DFT results

[r2SCAN meta-GGA] monoclinic Ag2O10P2U [#12]: convex hull distance ΔE_hull = 0.0 meV/atom, E_coh = 5.14 eV per atom, mass per unit volume = 5.09 g/cm^3, formation energy with SOC = -2.054 eV per atom